First-principles data

Q: What does LDA+SOC give for MgSe5Sn4 (space group R-3m, no. 166) (remark: doubtful: it includes the strain energy of another functional's geometry)?
A: The formation energy per atom is -0.57 eV/atom.

Q: What does PBEsol give for Cd2SeTe2Zn (space group P3m1, no. 156)?
A: The formation energy per atom is -0.44 eV/atom.

Task: estimate the r2SCAN result for Ag2Al3CuS6 (space group C2, no. 5).
Answer: formation energy per atom -0.91 eV/atom

Q: What does PBEsol give for As3CsMgZn3 (space group Pmm2, no. 25)?
A: The formation energy per atom is -0.37 eV/atom.